r2SCAN meta-GGA gives MgZnSi (Pnma) a quadrupole coupling size (Zn) of 4.85 MHz, a highest NQR line (Zn) of 1.38 MHz, a field gradient Vzz (Si) of 1.56 ×10²¹ V/m² and a field gradient's asymmetry (Si) of 0.90.
r2SCAN meta-GGA predicts that Y2CoNiGe4 (Amm2) has a quadrupole coupling size (Ni) of 4.78 MHz and a highest NQR line (Ni) of 2.40 MHz.
r2SCAN meta-GGA gives Ca2AlTiO6 (P2_1/c) a quadrupole coupling size (Al) of 0.365 MHz, a highest NQR line (Al) of 0.107 MHz, a field gradient Vzz (Ti) of 0.34 ×10²¹ V/m², a field gradient's asymmetry (Ti) of 0.27, a quadrupole coupling size (Ti) of 2.04 MHz and a highest NQR line (Ti) of 0.435 MHz.
r2SCAN meta-GGA predicts that SrPdAl (P4/nmm) has a quadrupole coupling size (Al) of 1.92 MHz and a highest NQR line (Al) of 0.576 MHz.